{"formula": "rhombohedral NaSr3SbO6", "sg": "R-3c, rhombohedral", "case": "lithium interstitial", "xc": "DFT (r2SCAN)", "binding energy of one added Li atom [eV]": -1.93, "voltage for one added Li atom [V]": -1.93, "volume that one added Li atom takes up [Å³]": 10.0, "change of the cell's net moment with one Li atom added [μB]": 0.96}
{"formula": "monoclinic In2Te2Se", "sg": "Cc, monoclinic", "case": "lithium interstitial", "xc": "r2SCAN+rVV10", "remark": "may include the filling of a band", "binding energy of one added Li atom [eV]": 1.01, "voltage for one added Li atom [V]": 1.01}